DFT results

the gas-phase exchange AlH(C₂H₅)₂ + AlH₃ = 2 AlH₂(C₂H₅) was studied in ωB97X-D3(BJ), where its r_Al–H (new bond, product geometry) equals 1.59 Å, its Al-H Mayer BO (bond formed, product) equals 0.95, its r_Al–C (new bond, product geometry) equals 1.95 Å, its Al-C Mayer BO (bond formed, product) equals 1.03 and its net atomic charge of Al in the product from Hirshfeld population analysis equals 0.51 e.